Calculated properties

| compound | symmetry | system | theory | calculated band gap [eV] | experiment |
|---|---|---|---|---|---|
| CuSi2 | No. 123 | - | OFR2 | 0.00 | - |
| BaHAt | No. 129 | - | DFT-r2SCAN | 3.11 | - |
| fcc Au | - | +3% (111) biaxial strain, out-of-plane dimension fixed | r²SCAN+rVV10 | 0.00 | unstrained Au (Fm-3m): band gap = 0 eV (a metal, no gap) |
| LiRuF6 | No. 149 | +3% (11-20) biaxial strain, out-of-plane dimension fixed | GW (G₀W₀@HSE06) | 6.04 | - |